RPBE//rev-vdW-DF2 run on I atom transfer from adsorbed SiBr3I to the Si-terminated (112) surface of tetragonal WSi2, leaving SiBr3* (remark: not checked against measurements; an adsorbate has partly split) finished: ΔE of reaction with adsorbates at infinite separation = -1.53 eV
r2SCAN+rVV10//rev-vdW-DF2 run on reaction Ru(EtCp)2* → Ru(EtCp)* + (EtCp)* on Ru/Si-terminated CsCl-type RuSi(110) (remark: this method puts whole depositions too far uphill) finished: ΔE of reaction with adsorbates at infinite separation = -0.92 eV
RPBE//rev-vdW-DF2 run on Co(CH2CHCH2)(CO)2(ads) → Co(CH2CHCH2)(CO)(ads) + CO(ads) on Co(0001) (remark: this method puts whole depositions too far uphill) finished: ΔE of reaction with adsorbates at infinite separation = -0.12 eV
HSE06-D3(BJ)//r2SCAN+rVV10 run on amorphous SiO2 with a methylated surface, used as a model of SiOCH, having 2.8 Si-CH3 and 1.4 OH per square nanometer, reaction OH* + nPrCOOH → C4H7O2* + H2O (nPrCOOH = butanoic acid), lateral cell area: 1.45 nm² (remark: not checked against measurements; one patch of a glass that a learned potential made; the slab may have a lower form) finished: ΔEr for forming the adsorbed products from the non-interacting reactants = -0.48 eV, overall reaction energy, separated reactants to separated products = -0.08 eV, product desorption energy = 0.40 eV
optB88-vdW//r2SCAN+rVV10 run on clean Ru(0001), reaction EtSH → C2H5S* + H* (EtSH = ethanethiol), lateral cell area: 1.01 nm² (remark: not checked against measurements) finished: ΔEr for forming the adsorbed products from the non-interacting reactants = -2.86 eV
r2SCAN+rVV10//rev-vdW-DF2 run on the reaction Al(CH3)Cl* → AlCl* + CH3* on Mo(111) (remark: this method puts whole depositions too far uphill) finished: ΔE of reaction with adsorbates at infinite separation = -0.05 eV
RPBE//rev-vdW-DF2 run on SiN(C(CH3)(NCH3))(CH3)* + H* formation from SiHN(C(CH3)(NCH3))(CH3)* on a (111)-oriented Cu surface (remark: not checked against measurements) finished: ΔE of reaction with adsorbates at infinite separation = -0.20 eV
optB88-vdW//rev-vdW-DF2 run on CHOH* ⟶ HCO* + H* at the Si-terminated (011) facet of IrSi (lattice constants b < a < c) (remark: not checked against measurements) finished: ΔE of reaction with adsorbates at infinite separation = -0.66 eV
r2SCAN+rVV10 run on Si(100)-(2×1), with one H on each dimer atom, reaction SiH2I2 → SiH2I* + I* (opening one of the surface's Si-Si bonds), 1.18 nm² cell (remark: not checked against measurements) finished: ΔEr for forming the adsorbed products from the non-interacting reactants = -0.30 eV
optB88-vdW//rev-vdW-DF2 run on SiHCH2CHCH2* → CH2CHCH2* + SiH* on Si-terminated PtSi(011) (b < a < c) (remark: not checked against measurements) finished: ΔE of reaction with adsorbates at infinite separation = 0.35 eV
r2SCAN+rVV10//rev-vdW-DF2 run on the reaction Al(CH3)3Cl* + Rh(CO)2* → Al(CH3)2Cl* + Rh(CH3)(CO)2* on Al/Rh-terminated RhAl(110) (remark: this method puts whole depositions too far uphill; a pose with a barely broken bond is lower) finished: ΔE of reaction with adsorbates at infinite separation = -0.25 eV
ωB97M-V//r2SCAN+rVV10 run on amorphous Al2O3 with 7.2 OH per nm², reaction Mo(cht)(CO)3 → Mo(cht)(CO)2* + CO (Mo(cht)(CO)3 = tricarbonyl(cycloheptatriene)molybdenum) at a full inhibitor layer of bis(dimethylamino)dimethylsilane (bound by SiMe2(NMe2)2 + H* → SiC4H12N* + C2H7N; 1.8 per nm²), 1.11 nm² cell (remark: not checked against measurements; one patch of a glass that a learned potential made; the slab has a lower form) finished: overall reaction energy, separated reactants to separated products = 1.24 eV